crystal & symmetry & case & method & remark & result \\
\hline
TiAgCu4 & F-43m & neutral Ag-on-Cu antisite, 24-atom cell, from the pure elements & r2SCAN meta-GGA & - & E_form 0.85 eV \\
cubic AlAuHf & F-43m & neutral aluminum antisite on the gold site, calculated in a cell of 48 atoms & r2SCAN meta-GGA & - & avg. 1NN radial relaxation around the defect (+ outward, − inward) 0.012 angstrom; maximum change in position of a host atom 0.025 angstrom \\
Al2PAs & Pmn21 & (100) surface, 7.9 Å film & HSE06 hybrid DFT & - & surface energy per unit area 0.79 J m⁻² \\
orthorhombic Ni3RuSi8 & Fmmm & substitutional indium on the silicon site, 1 in every 16 substituted & HSE06 hybrid DFT & - & near-Fermi-level density of states (DOS, window half-width ≈ 0.4 eV) 0.192 states/eV per atom \\
(010)-oriented monoclinic ordered Sn0.5Ge0.25Si0.25 surface & Pm & 6.4 Å slab, dangling bonds saturated with H & r2SCAN meta-GGA & - & E_surf with the bulk solid and H2 molecules as reference states 0.298 J m⁻² \\
orthorhombic BiSbS2I2 & Pmn2_1 & - & GLLB-SC & - & calculated bandgap 2.78 eV \\
Ca4IrO6 & R-3c & Mo substituting for Ir, 1 in 4 & r2SCAN meta-GGA & - & net spin magnetic moment per cell 1 Bohr magnetons; largest atomic spin magnetic moment 0.322 Bohr magnetons \\
trigonal ordered Hf0.5Zr0.5Se1.5Te0.5 & P-3m1 & neutral zirconium vacancy, 36 atoms per supercell, pure elements as reference & HSE06+D3(BJ) & doubtful: it includes the strain energy of another functional's geometry & E_form 5.73 eV \\